When a surface Ti atom (bonded to 5 N, and to F of the adsorbate; level with the adsorbate-free surface's top heavy atom; one of 4 alike) beside intact adsorbed MoF6 on clean TiN(100) surface (coverage 0.86 × 10¹⁴ cm⁻²) is calculated with r2SCAN+rVV10, the shortest Ti–N bond is 2.09 Å, the longest Ti–N bond length is 2.16 Å and the Ti–F bond length to the adsorbate is 2.01 Å.